Calculated properties

According to RPBE + transition-state theory with r2SCAN vibrations, ZrSi (Cmcm) (0.2 at.% excess Si) (remark: the same calculation in r2SCAN missed its lab check on diffusion in compounds; a lower path may exist) has a Arrhenius activation energy at 300 °C of the net-transport (not tracer) diffusivity of Zr (along a) of 3.07 eV, a log10 of the net-transport (not tracer) diffusivity of Zr in cm²/s at 100 °C (along a) of -46.9, a log10 of the net-transport (not tracer) diffusivity of Zr in cm²/s at 300 °C (along a) of -32.5 and a log10 of the net-transport (not tracer) diffusivity of Zr in cm²/s at 400 °C (along a) of -28.4. At the RPBE + transition-state theory with r2SCAN vibrations level, the Zr-Al compound Zr4Al3 (P6/mmm) (0.2 at.% excess Al) (remark: the same calculation in r2SCAN missed its lab check on diffusion in compounds; leaves out a mechanism that could be faster; a lower path may exist) shows a Arrhenius activation energy at 300 °C of the net-transport (not tracer) diffusivity of Zr (along c) of 1.68 eV, a log10 of the net-transport (not tracer) diffusivity of Zr in cm²/s at 100 °C (along c) of -26.0, a log10 of the net-transport (not tracer) diffusivity of Zr in cm²/s at 300 °C (along c) of -18.1 and a log10 of the net-transport (not tracer) diffusivity of Zr in cm²/s at 400 °C (along c) of -15.9.